Calculated properties

With r2SCAN+rVV10, we obtain for the removal of one surface atom as RuBr4(g) on Br-adsorbed Ru(10-10) (θ = 6.5 Br/nm², initially adsorbate-free surface) (in-plane supercell area: 0.92 nm2) (remark: not checked against measurements; an upper bound; its electronic state is in doubt; r2SCAN+rVV10's magnetism here may be an artefact) a ΔE_removal at the most favorable site found, with any ligands drawn from the surface of 9.98 eV.